First-principles data

We ran DFT (PBEsol) on hexagonal GeMn<sub>3</sub> [P6<sub>3</sub>/mmc, No. 194] (-2.4% equibiaxial strain in (11-20)) and found that its density of states within about 0.2 eV of the Fermi level is 1.268 states/eV per atom, its spin polarisation near the Fermi level is 46.34 %, its largest spin moment on one atom is 1.494 μB, its energy relative to the unstrained cell is 13.61 meV/atom and its mean in-plane stress, positive in tension is -7.642 GPa. In experiments on unstrained GeMn3 (hexagonal, P63/mmc), the ordered moment is 2 μB (for Mn, neutron diffraction).